Simulation summary

crystal; functional; length of the newly formed Hf–O bond in the first product [angstrom]; Hf-O Mayer BO (bond formed, product 1); Hirshfeld partial charge on the Hf atom of the first product [e]; r_H–O (new bond in product 2) [angstrom]; Mayer bond order of the new H-O bond in the second product
gas-phase reaction Hf(CH3O)4 + CH3CH2OH → Hf(CH3CH2O)(CH3O)3 + CH3OH; ωB97X-D3(BJ); 1.94; 0.99; 0.87; 0.96; 0.98